Calculated properties

Within HSE06+D3, Al2 Br2 S1 Se1 [P1̄] is found to have a theoretical smallest direct gap of 4.310 eV.
Mg4 S1 Se2 Te1 [P4̄m2] (ε_[110] = +0.8%, uniaxial) was studied in HSE06, where its theoretical smallest direct gap equals 3.024 eV.